Calculated properties

Compound  Symmetry  Functional  E$_{form}$ [eV atom⁻¹]
Rh$_{7}$Sr$_{2}$P$_{6}$  P$\bar{4}$2$_{1}$m, No. 113  r2SCAN meta-GGA  -1.00